First-principles data

Task: estimate the r2SCAN result for an interstitial Fe atom in amorphous hydrogenated silicon carbonitride, a-SiCN:H, containing 39 at.% H (in the 0 charge state, mean over the most stable site of each cell) (remark: this method missed its lab check; the glass is a bond-switching model).
Answer: distance from Fe to its nearest neighbor 1.73 angstrom

Q: What does r2SCAN give for iron on the boron sublattice at the B-core 30° Shockley partial dislocation in boron monoarsenide (F-43m, cubic) (Burgers vector 1/6⟨112⟩, line along ⟨110⟩, glide plane (111), core structure: glide set, with its core atoms paired along the line, one defect per 13.5 Å of line) (remark: an electronic state is unsure)?
A: The d_min(Fe–X) in bulk, X = any neighboring atom, charge state -1 is 2.26 angstrom, the q_Löwdin(Fe), bulk, defect charge -1 is 0.81 e and the Hirshfeld moment on the Fe atom in the bulk crystal (q = -1) is 3.03 Bohr magnetons.

Task: estimate the r2SCAN result for Fe on Si's site at the Si core of the Lomer edge dislocation in SiC (F-43m) (Burgers vector 1/2⟨110⟩, line along ⟨110⟩, glide plane (001), core structure: 5/7 ring, one defect per 12.3 Å of line) (remark: the crystal between the cell's cores is strongly sheared).
Answer: d_min(Fe–X) in bulk, X = any neighboring atom, charge state -1 2.00 angstrom, q_Löwdin(Fe), bulk, defect charge -1 1.36 e and Hirshfeld moment on the Fe atom in the bulk crystal (q = -1) 3.64 Bohr magnetons